Calculated properties

We ran PET-OMat-S (machine-learned potential) on the (11-20) facet of ordered Cd0.5Zn0.5S0.5Se0.5 [P3m1] (film 6.0 angstroms in thickness) and found that its surface energy is 0.22 J/m^2.
When the (010) facet of ordered Cd0.5Zn0.5O [Cm] (film 8.5 angstroms in thickness) is calculated with PBEsol, the surface energy is 0.86 J/m^2.
We ran PW91 on the (110) facet of B2 RhMg (film 10.9 angstroms in thickness) (remark: doubtful: it includes the strain energy of another functional's geometry) and found that its surface energy is 1.51 J/m^2.
We ran PBE on the (11-20) facet of MoTaCN [P3m1] (film 7.3 angstroms in thickness) and found that its surface energy is 2.61 J/m^2.
We ran SCAN on the (110) surface of Na2ZnGeO4 [C2221] (10.9 Å film) (remark: doubtful: it includes the strain energy of another functional's geometry) and found that its surface energy is 0.53 J/m^2.
When the (11-20) surface of InAlS3 [R3c] (6.4 Å film) is calculated with PBEsol (remark: doubtful: it includes the strain energy of another functional's geometry), the surface energy is 0.55 J/m^2.
We ran PBEsol on the (11-20) facet of delafossite InCuO2 [R-3m] (film 8.3 angstroms in thickness) and found that its surface energy is 0.98 J/m^2.
When the (001) facet of W2VSi6 [Immm] (film 19.0 angstroms in thickness) is calculated with r2SCAN (remark: doubtful: it includes the strain energy of another functional's geometry), the surface energy is 2.98 J/m^2.
We ran PBE on the (110) facet of Al2NiRu [P4/mmm] (film 8.4 angstroms in thickness) (remark: doubtful: it includes the strain energy of another functional's geometry) and found that its surface energy is 1.89 J/m^2.
When the (110) facet of TlMgLi2 [Fm-3m] (film 4.7 angstroms in thickness) is calculated with optB86b-vdW (remark: doubtful: it includes the strain energy of another functional's geometry), the surface energy is 0.62 J/m^2.
We ran PBEsol on the (100) facet of AlSb [I-4m2] (film 16.3 angstroms in thickness) and found that its surface energy is 0.53 J/m^2.
When the (11-20) facet of InAgAu3 [P3m1] (film 4.6 angstroms in thickness) is calculated with PBEsol (remark: doubtful: it includes the strain energy of another functional's geometry), the surface energy is 0.88 J/m^2.
We ran PBE on the (110) surface of Ga4GeS8 [C2/m] (7.0 Å film) (remark: doubtful: the cells may differ in a second way, such as a distortion that only some of them made, so their differences needn't come from the stated change) and found that its surface energy is -0.05 J/m^2.
When the (001) facet of rock-salt TiC (film 8.6 angstroms in thickness) is calculated with PET-OMAD-S (machine-learned potential), the surface energy is 1.99 J/m^2. Experiment gives TiC (Fm-3m) a mean surface energy of 1.19 J/m² (polycrystal).
When the (110) facet of rock-salt LaTe (film 11.3 angstroms in thickness) is calculated with LDA (remark: doubtful: it includes the strain energy of another functional's geometry), the surface energy is 0.86 J/m^2.
We ran PBE on the (110) facet of TiN (film 5.9 angstroms in thickness) (remark: doubtful: it includes the strain energy of another functional's geometry) and found that its surface energy is 2.70 J/m^2.
We ran PET-OMat-S (machine-learned potential) on the (001) surface of α-MoSi2 [I4/mmm] (7.9 Å film) and found that its surface energy is 2.11 J/m^2.
We ran PBE on the (11-20) surface of InGaAlN3 [P3m1] (8.2 Å film) and found that its surface energy is 1.39 J/m^2.
When the (001) facet of B1 ZnO (film 6.4 angstroms in thickness) is calculated with MACE-MPA-0 (machine-learned potential), the surface energy is 0.70 J/m^2.
When the (110) facet of CoWHf [Fmmm] (film 8.5 angstroms in thickness) is calculated with BLYP (remark: doubtful: it includes the strain energy of another functional's geometry), the surface energy is 2.01 J/m^2.
When the (110) surface of VFe2Co [P4/mmm] (6.1 Å film) is calculated with MACE-MPA-0 (machine-learned potential), the surface energy is 2.48 J/m^2.
We ran PBEsol on the (11-20) facet of norsethite MgBaC2O6 [R-3m] (film 7.5 angstroms in thickness) and found that its surface energy is 0.84 J/m^2.
When the (100) facet of Pd2ThSi2 [I4/mmm] (film 8.4 angstroms in thickness) is calculated with r2SCAN, the surface energy is 1.75 J/m^2.
When the (111) facet of Rh3Hf [Pm-3m] (film 11.2 angstroms in thickness) is calculated with PET-OMat-S (machine-learned potential), the surface energy is 1.94 J/m^2.
We ran SevenNet-l3i5 (machine-learned potential) on the (001) facet of NiRuSi2 [P2_1] (film 9.1 angstroms in thickness) and found that its surface energy is 1.52 J/m^2.
When the (11-20) surface of Zr2CS MAX phase [P63/mmc] (8.5 Å film) is calculated with LDA (remark: doubtful: it includes the strain energy of another functional's geometry), the surface energy is 2.66 J/m^2.
When the (10-10) surface of Cu2InGaO4 [P-3m1] (5.4 Å film) is calculated with PBEsol, the surface energy is 0.65 J/m^2.
When the (11-20) facet of CuCoTi2Sb2 [R3m] (film 6.3 angstroms in thickness) is calculated with r2SCAN (remark: doubtful: it includes the strain energy of another functional's geometry), the surface energy is 1.12 J/m^2.
We ran revPBE on the (10-10) facet of MoP [P6_3/mmc] (film 5.5 angstroms in thickness) (remark: doubtful: it includes the strain energy of another functional's geometry) and found that its surface energy is 1.41 J/m^2.
We ran PBEsol on the (010) facet of ordered TaAs0.5P0.5 [Imm2] (film 6.8 angstroms in thickness) (remark: doubtful: it includes the strain energy of another functional's geometry) and found that its surface energy is 2.83 J/m^2.
We ran PBE on the (110) facet of HfSiO4 [F-43m] (film 5.8 angstroms in thickness) (remark: doubtful: it includes the strain energy of another functional's geometry) and found that its surface energy is 1.52 J/m^2.
We ran PBEsol on the (010) facet of WNb [Cmme] (film 4.6 angstroms in thickness) (remark: doubtful: it includes the strain energy of another functional's geometry) and found that its surface energy is 3.09 J/m^2.